Calculations on LiMgFeO$_3$ (Imm2, orthorhombic) (uniaxially strained by +0.75% along [001]) with PBEsol+DMFT yield a largest paramagnetic-state d-shell local moment at long times of 4.703 μ_B and a largest unscreened (instantaneous) d-shell local moment of 4.729 μ_B.
With PBEsol+DMFT, we obtain for PtNi3S6 (R-3) (R-3 order with 12% unlike pairs) a largest paramagnetic-state d-shell local moment at long times of 0.235 μ_B, a largest unscreened (instantaneous) d-shell local moment of 1.129 μ_B and a quasiparticle mass enhancement of 1.322.
Calculations on Ni$_2$Cu$_3$In$_5$ (P3m1, trigonal) with PBEsol+DMFT yield a largest paramagnetic-state d-shell local moment at long times of 0.090 μ_B, a largest unscreened (instantaneous) d-shell local moment of 0.958 μ_B and a quasiparticle mass enhancement of 1.167.
Calculations on RhTeBr (C2/m, monoclinic) with PBEsol+DMFT yield a largest paramagnetic-state d-shell local moment at long times of 0.000 μ_B and a largest unscreened (instantaneous) d-shell local moment of 1.142 μ_B.
Calculations on Ti$_8$GaN$_4$ (I4/m, tetragonal) with PBEsol+DMFT yield a largest paramagnetic-state d-shell local moment at long times of 0.083 μ_B, a largest unscreened (instantaneous) d-shell local moment of 1.559 μ_B and a quasiparticle mass enhancement of 1.181.
Calculations on Mn3N2 (I4/mmm) (-3% uniaxial strain along [001]) with PBEsol+DMFT (remark: not the ground state) yield a largest paramagnetic-state d-shell local moment at long times of 3.251 μ_B and a largest unscreened (instantaneous) d-shell local moment of 3.513 μ_B.
With PBEsol+DMFT, we obtain for CuTiF6 (Immm) (on the lattice of CuZrF6) a largest paramagnetic-state d-shell local moment at long times of 0.969 μ_B and a largest unscreened (instantaneous) d-shell local moment of 0.988 μ_B.
With PBEsol+DMFT, we obtain for Ti$_2$MnPt$_2$CoAl$_2$ (C222, orthorhombic) (C222 ordering) a largest paramagnetic-state d-shell local moment at long times of 0.921 μ_B, a largest unscreened (instantaneous) d-shell local moment of 1.819 μ_B and a quasiparticle mass enhancement of 2.089.